DFT results

* monoclinic GaAl₅PSb₄As (Pm), (100)-plane biaxial strain: -0.75%: DFT-PBE harmonic average of the effective mass of holes over crystal directions 0.164 m₀, energy difference ΔE with respect to the unstrained lattice 1.135 meV atom⁻¹, direction-averaged in-plane stress σ_ip (positive for tension) -0.871 GPa
* orthorhombic ordered AgCl₀.₅Br₀.₅ (Amm2): DFT-PBEsol heat of formation -0.4 eV/atom